At the r²SCAN+rVV10 with HSE06 band edges level, F(Se) in monoclinic SiSe2 (silicon(IV) selenide) [No. 14] (4e (0.28, 0.03, 0.62)) shows a ZPL energy for hole capture by the -1 charge state of 1.64 eV, a lattice relaxation energy for hole capture by the -1 charge state of 0.63 eV, a ⟨ħω⟩ (h⁺ capture, initial q = -1) of 31 meV, a classical barrier ΔE_b for non-radiative hole capture in the -1 charge state of 0.40 eV, a PL band maximum ħω_max for radiative capture of a VBM hole in charge state -1 of 1.00 eV and a luminescence band width at room temperature for capture of a hole by the defect with charge -1 of 0.45 eV.